First-principles data

| formula | symmetry | case | method | result |
|---|---|---|---|---|
| PtPd₂ | I4/mmm | +2% strain applied along the [100] axis | EAM (force field) | energy difference ΔE with respect to the unstrained lattice 3.080 meV atom⁻¹; uniaxial stress (tension positive) 3.210 GPa |
| Sc₃InN₄ | P2₁/m | +0.75% strain applied along the [100] axis | SevenNet-l3i5+D3(BJ) (machine-learned potential) | energy difference ΔE with respect to the unstrained lattice 0.589 meV atom⁻¹; uniaxial stress (tension positive) 2.161 GPa |
| HfSiO₄ (hafnium(IV) silicate) | P2 | -0.75% strain applied along the [010] axis | r²SCAN | energy difference ΔE with respect to the unstrained lattice 0.209 meV atom⁻¹; uniaxial stress (tension positive) -0.428 GPa |
| CdZn₃O₄ | Cm | -1% (100) biaxial strain | PBEsol | energy difference ΔE with respect to the unstrained lattice 1.485 meV atom⁻¹; mean in-plane stress σ∥ (positive = tensile) -1.728 GPa |
| SnCdTe₂ | R3m | under +1.5% shear between [11̄00] and [112̄0] | PET-OMat-S+D3(BJ) (machine-learned potential) | energy difference ΔE with respect to the unstrained lattice 0.245 meV atom⁻¹; shear stress 0.140 GPa |
| 3R graphite (carbon) | - | +2% (0001) biaxial strain | LDA | energy difference ΔE with respect to the unstrained lattice 23.69 meV atom⁻¹; mean in-plane stress σ∥ (positive = tensile) 24.56 GPa |
| BaAg5 | P6/mmm | -1.6% biaxial strain in the (0001) plane | PET-OMat-S (machine-learned potential) | energy difference ΔE with respect to the unstrained lattice 2.499 meV atom⁻¹; mean in-plane stress σ∥ (positive = tensile) -1.106 GPa |
| Ga₄AlP₅ | Cm | under biaxial strain of +2% in the (001) plane, other dimensions fixed | SevenNet-0 (machine-learned potential) | energy difference ΔE with respect to the unstrained lattice 8.332 meV atom⁻¹; mean in-plane stress σ∥ (positive = tensile) 3.112 GPa |
| HfSSe | - | two-dimensional crystal, biaxial in-plane strain ε = +1% | PET-MAD-S 1.6 (machine-learned potential) | energy difference ΔE with respect to the unstrained lattice 2.130 meV atom⁻¹; avg. in-plane σ2D (tension > 0) 0.837 N/m |
| GeSe (germanium(II) selenide) | - | two-dimensional crystal, biaxial in-plane strain ε = -2% | PBEsol | energy difference ΔE with respect to the unstrained lattice 8.775 meV atom⁻¹; avg. in-plane σ2D (tension > 0) -1.729 N/m |
| rock-salt strontium monosulfide | Fm3̄m | +3% strain applied along the [001] axis | PET-MAD-S 1.6 (machine-learned potential) | energy difference ΔE with respect to the unstrained lattice 7.746 meV atom⁻¹; uniaxial stress (tension positive) 2.810 GPa |
| Sc₃InGa₂N₆ | Cm | -1.5% (001) biaxial strain | MACE-MPA-0 (machine-learned potential) | energy difference ΔE with respect to the unstrained lattice 4.976 meV atom⁻¹; mean in-plane stress σ∥ (positive = tensile) -4.970 GPa |
| rock-salt lanthanum mononitride | Fm3̄m | +2.4% strain applied along the [001] axis | r2SCAN+rVV10 | energy difference ΔE with respect to the unstrained lattice 5.597 meV atom⁻¹; uniaxial stress (tension positive) 3.946 GPa |
| Ru₅Co | P3̄m1 | +1.5% (0001) biaxial strain | MACE-MPA-0 (machine-learned potential) | energy difference ΔE with respect to the unstrained lattice 12.31 meV atom⁻¹; mean in-plane stress σ∥ (positive = tensile) 9.397 GPa |
| Co₂B (dicobalt boride) | I4/mcm | -1.5% (001) biaxial strain | PET-OMat-S (machine-learned potential) | energy difference ΔE with respect to the unstrained lattice 5.545 meV atom⁻¹; mean in-plane stress σ∥ (positive = tensile) -6.996 GPa |
| Sc₃AlN₄ | R3̄m | -1% strain applied along the [112̄0] axis | PET-OMat-S (machine-learned potential) | energy difference ΔE with respect to the unstrained lattice 1.173 meV atom⁻¹; uniaxial stress (tension positive) -3.512 GPa |
| Zn₂STe | P4̄m2 | -1% (001) biaxial strain | Stillinger-Weber (force field) | energy difference ΔE with respect to the unstrained lattice 1.972 meV atom⁻¹; mean in-plane stress σ∥ (positive = tensile) -1.349 GPa |
| orthorhombic lanthanum scandium oxide | - | -2% (001) biaxial strain | PET-OMat-S (machine-learned potential) | energy difference ΔE with respect to the unstrained lattice 9.032 meV atom⁻¹; mean in-plane stress σ∥ (positive = tensile) -5.512 GPa |
| LiCo2S2O2 | Cm | +2.4% biaxial strain in the (001) plane, other dimensions held | PBEsol | energy difference ΔE with respect to the unstrained lattice 9.117 meV atom⁻¹; mean in-plane stress σ∥ (positive = tensile) 5.231 GPa |
| BaTiO₂S | Pmm2 | -1.6% (010) biaxial strain | PBE | energy difference ΔE with respect to the unstrained lattice 5.186 meV atom⁻¹; mean in-plane stress σ∥ (positive = tensile) -2.840 GPa |
| Bi2Te2Se | - | sheet, -1% biaxial strain in its plane | PET-OMat-S+D3(BJ) (machine-learned potential) | energy difference ΔE with respect to the unstrained lattice 1.398 meV atom⁻¹; avg. in-plane σ2D (tension > 0) -0.715 N/m |
| Ni₃In₂Sb₂ | C2/m | -1.5% (001) biaxial strain | PET-OMat-S (machine-learned potential) | energy difference ΔE with respect to the unstrained lattice 3.597 meV atom⁻¹; mean in-plane stress σ∥ (positive = tensile) -2.099 GPa |
| high tridymite (silicon(IV) oxide) | - | -1.6% (101̄0) biaxial strain | non-SCC DFTB (tight binding) | energy difference ΔE with respect to the unstrained lattice 6.252 meV atom⁻¹; mean in-plane stress σ∥ (positive = tensile) -3.857 GPa |
| rock-salt NaF | Fm-3m | +1.5% shear strain between [001] and [110] | PBE+D3 | energy difference ΔE with respect to the unstrained lattice 0.199 meV atom⁻¹; shear stress 0.366 GPa |